{"compound": "C20H12N4NiS8", "space_group": "P-1", "method": "HSE06+D3(BJ)", "magnetic moment [μB per atom]": 0.04}
{"compound": "CaMn2Sb2 (calcium manganese antimonide)", "space_group": "P-3m1, trigonal", "system": "+2% biaxial strain parallel to (0001)", "method": "r2SCAN", "remark": "not the ground state", "magnetic moment [μB per atom]": 1.75}
{"compound": "Au2CoGeS4", "space_group": "Pmn21", "system": "spins ferromagnetic", "method": "HSE06", "magnetic moment [μB per atom]": 0.38}
{"compound": "Ba2RuFeS6 (barium ruthenium iron sulfide)", "space_group": "Fm-3m, cubic", "method": "WC", "magnetic moment [μB per atom]": 0.52}
{"compound": "UNi2B2C", "space_group": "I4/mmm", "system": "+1.5% uniaxial strain along [110]", "method": "PBEsol", "magnetic moment [μB per atom]": 0.00}
{"compound": "Co-Ni-Pd compound CoNi3Pd2", "space_group": "P3m1, trigonal", "method": "r2SCAN", "magnetic moment [μB per atom]": 0.78}
{"compound": "Mn-Mo compound MnMo5", "space_group": "Cmmm, orthorhombic", "method": "LDA", "remark": "not the ground state", "magnetic moment [μB per atom]": 0.04}
{"compound": "La-Rh-Fe-Bi compound La2Rh4FeBi3", "space_group": "P-4m2, tetragonal", "method": "rMGGAC", "remark": "not the ground state", "magnetic moment [μB per atom]": 0.35}
{"compound": "Ti3MoRu3Co", "space_group": "P4mm", "method": "HSEsol", "magnetic moment [μB per atom]": 0.30}
{"compound": "Fe-Ru compound FeRu2", "space_group": "P21/m, monoclinic", "method": "PBEsol", "magnetic moment [μB per atom]": 0.00}
{"compound": "CoI2 (cobalt iodide)", "system": "nanosheet, same cell size and shape as CdI2", "method": "PBEsol", "magnetic moment [μB per atom]": 1.00}
{"compound": "Hf2Co6B (hafnium cobalt boride)", "space_group": "Fm-3m, cubic", "system": "(001) in-plane biaxial strain of +1.5%, no out-of-plane cell relaxation", "method": "SCAN", "magnetic moment [μB per atom]": 0.33}